DFT results

Within r2SCAN+rVV10, MnSeS (C2/m) is found to have a (ρλ)_max (worst transport axis) of 217 ×10⁻¹⁶ Ω m² and a spin polarization of the current of 94 %.
Mg6PdPt2 (P-3m1) was studied in r²SCAN, where its (ρλ)_max (worst transport axis) equals 13.6 ×10⁻¹⁶ Ω m².
Within r²SCAN, YAcCo4B4 (P4/mmm) is found to have a (ρλ)_max (worst transport axis) of 19.3 ×10⁻¹⁶ Ω m².
Pd6Al2P (P-62m) was studied in r²SCAN, where its (ρλ)_max (worst transport axis) equals 20.3 ×10⁻¹⁶ Ω m².
MgZn3Ga (P21/m) was studied in r²SCAN, where its (ρλ)_max (worst transport axis) equals 22.5 ×10⁻¹⁶ Ω m².
Ba3Ga2Ge4 (C2/m) was studied in r²SCAN, where its (ρλ)_max (worst transport axis) equals 34.0 ×10⁻¹⁶ Ω m².
Within r²SCAN, Sc5Rh4Si6 (Immm) is found to have a (ρλ)_max (worst transport axis) of 60.2 ×10⁻¹⁶ Ω m².
LaPdSn3 (Cmmm) was studied in r²SCAN, where its (ρλ)_max (worst transport axis) equals 83.5 ×10⁻¹⁶ Ω m².
Within r²SCAN, Ca2Au6In3 (Cmmm) is found to have a (ρλ)_max (worst transport axis) of 15.3 ×10⁻¹⁶ Ω m².
FeCoPdPt (I-4m2) was studied in r²SCAN, where its (ρλ)_max (worst transport axis) equals 11.8 ×10⁻¹⁶ Ω m² and its spin polarization of the current equals 57 %.
MoCrCo (Imma) was studied in r²SCAN, where its (ρλ)_max (worst transport axis) equals 15.7 ×10⁻¹⁶ Ω m².
Ag2Zn3Al2 (C2/m) was studied in r²SCAN, where its (ρλ)_max (worst transport axis) equals 18.3 ×10⁻¹⁶ Ω m².
Within r²SCAN, LaPd2InGa2 (P-3m1) is found to have a (ρλ)_max (worst transport axis) of 18.6 ×10⁻¹⁶ Ω m².
Within r²SCAN, Ba3Al2SnSi (Imm2) is found to have a (ρλ)_max (worst transport axis) of 457 ×10⁻¹⁶ Ω m².
GdAu2 (I4/mmm) was studied in r²SCAN, where its (ρλ)_max (worst transport axis) equals 18.1 ×10⁻¹⁶ Ω m².
Within r²SCAN, VCo6Al5 (Cmmm) is found to have a (ρλ)_max (worst transport axis) of 79.7 ×10⁻¹⁶ Ω m².